| crystal | system | theory | remark | electronic part (gas phase) of the Gibbs activation barrier at 25 °C [kJ/mol] | solvation part of ΔG_act (continuum model, T = 25 °C) [kJ/mol] | ΔZPVE term in ΔG‡ (25 °C) [kJ/mol] | thermal enthalpy contribution to the Gibbs free energy of activation at 25 °C [kJ/mol] | ΔG‡ − ΔH‡ at 25 °C (entropic term, −TΔS‡) [kJ/mol] |
|---|---|---|---|---|---|---|---|---|
| aqueous-phase hydrolysis of the Ga-P linkage by H3O⁺ in the Ga(OH)2(H2O)-PH2 cluster representing GaP | 1 further explicit water, etchant at 1 mol/L, hydrolysis | ωB97M-V/SMD//B3LYP-D4 | this method missed its lab check; the metal has fewer neighbors than in many solids, so may react far more easily than its film; the metal may hold too few waters; with so few waters the separated reactants lie too high, so the etchant seems too reactive; ωB97M-V's barriers on metals are below measured ones | 180.6 | -96.7 | -14.7 | 0.5 | -3.2 |
| the aqueous cleavage of the Si-C bond of Si(OH)3-CH=CH2 (a cluster model of a low-k film, as made or after a plasma) by water | 3 further explicit waters, in pure water, direct path with no adduct | ωB97M-V/SMD//B3LYP-D4 | this method missed its lab check; a lower path may exist | 120.0 | -0.9 | -0.6 | -4.0 | 51.6 |
| attack of water on silicon (modeled by the SiH(SiH3)2-H cluster), aided by H3PO4(aq), with rupture of the Si–H bond | 3 further explicit waters, etchant at 1 mol/L, direct path with no adduct | ωB97M-V/SMD//B3LYP-D4 | this method missed its lab check | 89.4 | -3.6 | -5.2 | -1.3 | 54.5 |
| oxidation of the Si–C bond in Si(OH)3-CH3 (a cluster model of a low-k organosilicate dielectric) by aqueous H2O2 | 3 further explicit waters, etchant at 1 mol/L, multistep oxidation | ωB97M-V/SMD//B3LYP-D4 | this method missed its lab check; probably too high, as this functional overestimates saddles with a long O-O bond | 53.1 | 60.6 | 6.8 | -3.2 | 57.1 |
| Si(CH3)(OH)2–OSiH3 + NH2O⁻(aq) (Si–O cleavage, low-k SiCOH cluster model) | 3 further explicit waters, etchant at 1 mol/L, associative path | ωB97M-V/SMD//B3LYP-D4 | this method missed its lab check | 29.4 | 16.9 | 2.7 | -3.9 | 10.8 |
| silicon–oxygen bond rupture by the combined action of HF and HCl in water for the Si(CH3)3–OSiH3 cluster representing a low-k organosilicate | 3 further explicit waters, etchant at 1 mol/L, its parts already together, direct path with no adduct | ωB97M-V/SMD//B3LYP-D4 | this method missed its lab check | 7.1 | 14.5 | 6.0 | 1.7 | 50.5 |
| aqueous cleavage of the Ge-Cl bond of Ge(OH)3-Cl by HF with H3O⁺ | 3 further explicit waters, etchant at 1 mol/L, its parts already together, associative path | ωB97M-V/SMD//B3LYP-D4 | this method missed its lab check | 6.5 | -44.9 | 24.4 | -3.4 | 60.7 |
| HF2⁻-mediated Si–Ge bond scission in the SiGe model cluster Si(GeH3)(OH)2-GeH3 in water | 3 further explicit waters, etchant at 1 mol/L, associative path | ωB97M-V/SMD//B3LYP-D4 | this method missed its lab check; ωB97M-V's barriers for Ge and SiGe are far above those from measured etch rates | -95.0 | 77.3 | 11.4 | -2.1 | 59.3 |